First-principles data

## Pt<sub>8</sub>NbTa in Cmmm, orthorhombic
DFT-PBEsol results
volume: 15.4 Å³ per atom

## Cu2CdSiS2Se2 in Fmm2
MACE-MPA-0 (machine-learned potential) results
bulk modulus: 62 GPa

## Pt4NiCu3 in P4/mmm, +3% uniaxial strain along [100]
DFT-PBEsol results
density of states within about 0.2 eV of the Fermi level: 0.963 states/eV per atom
spin polarisation near the Fermi level: -25.75 %
largest spin moment on one atom: 0.799 μB
energy relative to the unstrained cell: 5.736 meV/atom
uniaxial stress, positive in tension: 4.799 GPa

## Cu<sub>2</sub>SiSe<sub>3</sub> in Cc, monoclinic, (100)-plane biaxial strain: +4.5%
LC-ωPBE results
computed band gap: 5.65 eV

## PtVS<sub>4</sub> in P2/m, monoclinic
vdW-DF-C09 results
remark: doubtful: it includes the strain energy of another functional's geometry
energy of formation: -0.77 eV per atom

## Zr2HfS2Se4 in P3m1
r2SCAN+rVV10 results
computed smallest direct gap: 1.252 eV

## VCs<sub>3</sub>O<sub>4</sub> in Imm2, orthorhombic, cell parameters taken from Cs<sub>3</sub>TaO<sub>4</sub>
DFT-HSE06 results
computed smallest direct gap: 4.536 eV

## Mn<sub>4</sub>Si<sub>7</sub> in P-4c2, tetragonal, +0.8% strain applied along the [001] axis
AM05 results
computed band gap: 0.76 eV
experimental value: unstrained Mn4Si7 (P-4c2): band gap = 0.6 eV (from intrinsic conduction above 500 C, compositions MnSi1.73 to MnSi1.75)

## Pd<sub>8</sub>Fe<sub>2</sub>Nb in C2/m, monoclinic
DFT-PBEsol results
energy of formation: -0.21 eV per atom

## Cu<sub>4</sub>ZrMg<sub>2</sub>Ge in P4/mmm, tetragonal
DFT-PBEsol results
lowest optical phonon at the zone centre (negative if imaginary): 69.65 cm⁻¹

## MnO in Cm, at 8 GPa
B1WC results
net moment: 0.00 μB per atom

## Zr6PdSe2 in P-62m
DFT (LDA) results
remark: doubtful: it includes the strain energy of another functional's geometry
energy of formation: -0.80 eV per atom

## C<sub>4</sub>H<sub>4</sub>TlI<sub>3</sub>N<sub>2</sub> in P-1, triclinic, at 4 GPa
N12 results
remark: doubtful
mean electron mass: 0.87 electron masses

## ScYTe in P4/nmm, tetragonal
PET-MAD-S 1.6 (machine-learned potential) results
lowest optical phonon at the zone centre (negative if imaginary): 76.95 cm⁻¹

## Rh<sub>3</sub>TiZr<sub>2</sub> in Immm, orthorhombic
DFT-r2SCAN results
volume: 17.0 Å³ per atom

## Zn<sub>2</sub>Ni<sub>4</sub>IrCoC<sub>2</sub> in I4/mmm, tetragonal
DFT-HSE06 results
volume: 10.8 Å³ per atom